First-principles data

Crystal, Space group, System, Functional, Remark, Result
tetragonal K4Na3AgO4, I-42m, -, DFT (PBEsol), -, average volume per atom 16.4 Å³ per atom
Hf2Ru, P4/mmm, -, r2SCAN meta-GGA, -, average volume per atom 18.6 Å³ per atom
CdHgBi2As2, Pm, -, optPBE-vdW, -, average volume per atom 29.6 Å³ per atom
SrYB2O6, R-3, -, DFT (PBEsol), -, wavenumber of the lowest-lying optical phonon at the Brillouin zone centre (negative if imaginary) 103.3 cm-1
tetragonal ordered Sr0.8Ba0.2S, I4/mmm, -, SevenNet-l3i5+D3(BJ) (machine-learned potential), -, wavenumber of the lowest-lying optical phonon at the Brillouin zone centre (negative if imaginary) 41.44 cm-1
monoclinic ordered InP0.4As0.6, Cm, pressurized to 6 GPa, MACE-MPA-0 (machine-learned potential), -, average volume per atom 26.0 Å³ per atom
CGe2Si5, P3m1, +1.5% shear strain between [11-20] and [1-100], r2SCAN meta-GGA, -, electronic density of states near the Fermi level (within about 0.2 eV) 0.057 states/eV per atom; ΔE vs. the undeformed cell 0.852 meV per atom; shear stress 0.968 GPa
monoclinic Rh3PtGa2, P2/m, +2% (001) biaxial strain, r2SCAN meta-GGA, -, wavenumber of the lowest-lying optical phonon at the Brillouin zone centre (negative if imaginary) 63.84 cm-1
tetragonal CaZnGa2Al, I-4m2, +1.5% (001) biaxial strain, r2SCAN meta-GGA, -, electronic density of states near the Fermi level (within about 0.2 eV) 0.208 states/eV per atom; ΔE vs. the undeformed cell 3.773 meV per atom; ⟨σ∥⟩ (tension positive) 2.039 GPa
MnCoNiZn, F-43m, -, r2SCAN meta-GGA, without LO-TO splitting, ω_max(Γ) 273 cm-1
SrRh3Sn2, P6mm, on the lattice of CaRh3Sn2, HSE06 hybrid DFT, -, electronic density of states near the Fermi level (within about 0.2 eV) 0.256 states/eV per atom
tetragonal BeZnSnPbBi4, I-4, -, HSE06 hybrid DFT, -, electronic density of states near the Fermi level (within about 0.2 eV) 0.078 states/eV per atom